Within rev-vdW-DF2, TaSi5CGe5 (P3m1) is found to have a N(E) within ~0.4 eV of EF of 0.396 states/eV per atom.
Ge7Si6C (R3m) (at 8 GPa) was studied in GFN1-xTB (tight binding), where its N(E) within ~0.4 eV of EF equals 0.103 states/eV per atom.
Within GFN1-xTB (tight binding), cubic O4Ti2Zn (Fd-3m) is found to have a N(E) within ~0.4 eV of EF of 1.288 states/eV per atom.
Within BLYP, tetragonal C2LaMn (P41) is found to have a N(E) within ~0.4 eV of EF of 0.474 states/eV per atom, a spin polarization around the Fermi energy of -51.12 % and a maximum local spin moment of 2.422 Bohr magnetons.
Within optB88-vdW, Ag12Sn2BiP (I4/mmm) is found to have a N(E) within ~0.4 eV of EF of 0.287 states/eV per atom.
Sr4Ru2CoNiSi4 (P1) was studied in HSE06, where its N(E) within ~0.4 eV of EF equals 0.457 states/eV per atom.
Within r2SCAN, tetragonal Co2Nb2TiW (I4mm) (ε_biax = +3% in the (001) plane) is found to have a N(E) within ~0.4 eV of EF of 1.091 states/eV per atom, a strain energy per atom of 31.72 meV per atom and an average in-plane stress (tensile positive) of 11.06 GPa.
Within SOGGA, orthorhombic FeN2Zr4 (Cmcm) ((001)-layered antiferromagnetic order) is found to have a N(E) within ~0.4 eV of EF of 0.553 states/eV per atom.